Simulation summary

PbZrO3 in No. 99, biaxial ε_∥ = -2%, (001) plane by r2SCAN+rVV10 → electron effective mass 0.33 m0
Hf3TaC4 in No. 123 by GGA-PBE → formation energy per atom -0.94 eV atom⁻¹
SnSi2Ge3 in No. 8, atomic ordering with Imm2 symmetry by GGA-PBEsol → lattice parameter a 7.014 Å, unit-cell edge length b 12.12 Å, c 4.038 Å, D_calc 4.647 g/cm^3, mean nearest-neighbour (NN) spacing 2.430 Å
YReRu2Si2 in No. 65 by SevenNet-0 (machine-learned potential) → volume 16.4 A^3/atom
InGa3Sb3As in No. 156 by GGA-PBEsol → formation energy per atom -0.10 eV atom⁻¹
VSnS4 in No. 156, (0001) biaxial strain, ε_∥ = -2.25%, ε_⊥ = 0 by HSE06 hybrid DFT → calculated bandgap 0.56 eV
Ti4HfCN4 in No. 160 by GGA-PBE → DOS near E_F (about ±0.2 eV) 0.369 states/eV per atom
GaB12C2 in R-3m, -1.2% uniaxial strain along [0001] by MACE-MPA-0 (machine-learned potential) → energy relative to the unstrained structure 1.516 meV/atom, uniaxial stress (+ tensile, − compressive) -5.232 GPa
K2TaCl6 in No. 225 by GGA-PBEsol → DOS near E_F (about ±0.2 eV) 0.776 states/eV per atom
Mg3CuO4 in Pm-3m, on the lattice of Mg3CdO4 by GGA-PBEsol → mean nearest-neighbour (NN) spacing 2.199 Å, average nearest-neighbor distance at the 6-coordinate Cu site 2.199 Å
K2ZnC2O6 in No. 166 by GGA-PBEsol → formation energy per atom -1.66 eV atom⁻¹
rutile-type NiF2, biaxial ε_∥ = +1.2%, (001) plane by LAK → highest spin magnetic moment among all atomic sites 1.758 μB [experimental value: unstrained NiF2 (rutile, P42/mnm): ordered moment 2 μB (for Ni)]
W4Se7Te in No. 156, (0001) biaxial strain, ε_∥ = +3%, ε_⊥ = 0 by GFN1-xTB (tight binding) → calculated smallest direct gap 1.417 eV
Ge4SSeTe2 in C2/m by MACE-MPA-0 (machine-learned potential) → volume 24.1 A^3/atom
BiSb3S3Te3, two-dimensional (2D) nanosheet, strained +3% along both in-plane axes by GGA-PBE (remark: doubtful) → directionally averaged hole effective mass (harmonic mean) 0.944 m0
Sr2ZrSnO6 in No. 25 by GGA-PBEsol (remark: doubtful) → directionally averaged hole effective mass (harmonic mean) 1.348 m0
NiAuCu2Sn4 in P3m1 by GGA-PBE → formation energy per atom -0.13 eV atom⁻¹
InGaSb2 in No. 166 by r2SCAN meta-GGA → DOS near E_F (about ±0.2 eV) 0.569 states/eV per atom, average Fermi velocity 8.932 10⁵ m/s
BP, two-dimensional (2D) nanosheet by GGA-PBEsol → mean nearest-neighbour (NN) spacing 1.848 Å, separation of the outermost nuclei along the surface normal 0.000 Å, lattice parameter a 3.201 Å, average nearest-neighbor distance at the 3-coordinate P site 1.848 Å
Sc5Al2N7 in C2/m by PET-OMat-S (machine-learned potential) → bulk elastic modulus 207 GPa
VAu4 in No. 87, biaxial ε_∥ = -2.4%, (110) plane by GGA-PBE → c 3.947 Å, D_calc 16.44 g/cm^3, mean nearest-neighbour (NN) spacing 2.811 Å, d_min(V–first shell) 2.809 Å, distance from vanadium to the furthest atom in its first coordination sphere 3.012 Å, relative change in the (110) interplanar spacing 3.577 % [experimental value: unstrained VAu4 (Ni4Mo type, I4/m): c = 3.98 Å (ordered, body-centred tetragonal cell)]
MoCrS4 in P-6m2, +1.2% biaxial strain in the (0001) plane by GGA-PBE (remark: doubtful: the gap is so narrow that the bands may be crossed or inverted) → calculated smallest direct gap 0.664 eV
Pt2Al in No. 164, using the Ni2Al cell parameters by GGA-PBEsol → calculated bandgap 0.00 eV
La2LuAlO6 in No. 12, -0.8% uniaxial strain parallel to [001] by TPSS → calculated smallest direct gap 4.090 eV